Crystal & Case & Theory & Remark & Bond length d(C-H) [Å] & Lower end of the C–C bond-length range [Å] & Maximum C–C bond length [Å] & Bond length d(C-Hf) [Å] & Vertical distance above the highest heavy atom of the adsorbate-free surface [Å] \\
\hline
β-Si$_3$N$_4$(0001) surface with 6.0 OH and 6.0 NH groups per nm² & C atom (in C11H24HfN3; bonded to H, 2 C and Hf; one of 5 alike) of reacted HfCp(NMe2)3 (turned into C11H24HfN3 (with H from the slab, on O)), coverage = 0.67/nm2 & r²SCAN+rVV10 & the surface is metastable, as it has a lower form; other products may be lower & 1.08 & 1.41 & 1.42 & 2.52 & 2.3 \\